First-principles data

compound, space group, system, functional, remark, result
Ni2ZrSi, P63/mmc, -, r2SCAN, the magnetic order is undecided, net magnetic moment μ 0.1 μ_B/atom
V7O8, I-42m, -, r2SCAN, -, crystallographic density D_x 5.39 g cm⁻³; decomposition energy (negative if stable) 36 meV/atom; cohesive energy per atom 6.07 eV atom⁻¹; electronic density of states at the Fermi level N(E_F) 0.49 per eV per atom
Cu2Zn7Se8, Imm2, -, r2SCAN, -, average volume per atom 22 Å³ per atom
Cd30SiSe32, P-43m, -, r²SCAN+rVV10, -, calculated E_g 0.9 eV
Be4Zn2CdMgTe8, P1, -, r2SCAN, -, formation enthalpy -0.6 eV atom⁻¹
NbZrSr2Rb4O7N, P1, -, a fit to the RPA's screening (on r²SCAN's bands), -, range-separation parameter 1.37 Å⁻¹
HfSb, P213, -, r2SCAN, -, compression modulus 117 GPa
Fe3MnGe4, R3, -, r2SCAN, -, largest local moment 3.06 μB; volume magnetization μ_0M 0.97 T; spin polarization ratio at the Fermi energy (absolute value) 1 %; FM stabilisation energy against the most favourable competing order 6 meV per magnetic atom
WZn3O6, Pa-3, -, HSE06, -, calculated direct band gap 4.16 eV; calculated band gap in the presence of spin-orbit coupling 4.06 eV
K5TeSe2, I4/m, -, r2SCAN, -, formation enthalpy -1.2 eV atom⁻¹
HfGeSe, I4/mmm, -, r²SCAN+rVV10, -, formation enthalpy -1.0 eV atom⁻¹
Pt2Ru3Ti3, P2/m, -, r2SCAN, -, net magnetic moment μ 0.0 μ_B/atom
Ta3NaN4, P63/mmc, (0001) facet, r2SCAN, -, workfunction 2.7 eV
RuSrO4, I41/a, -, r2SCAN, -, crystallographic density D_x 4.80 g cm⁻³; decomposition energy (negative if stable) -2 meV/atom; cohesive energy per atom 5.05 eV atom⁻¹
Ti29N30, P3m1, -, r2SCAN, -, net magnetic moment μ 0.0 μ_B/atom
FeSbO4, P2/c, (110) facet, r2SCAN, -, E_surf 0.9 J m⁻²